Computed values

formula, system, method, remark, "defect-induced Se 3d BE shift in the initial-state approximation (one atom, 4.1 Å from the defect center) [eV]"
amorphous HfO2 on monolayer WSe2, "O dangling bond (backed by two Hf) with Cl in place of the O (charge 0; 0.9 Å into the amorphous HfO2 from the interface; nearest its centre are Cl at 0.0 Å, Hf at 2.5 Å and Hf at 2.6 Å) in a stack", PBEsol on HSE06+D3(BJ) geometries, atoms' shifts narrowly missed their lab check; one small model of the interface, -0.03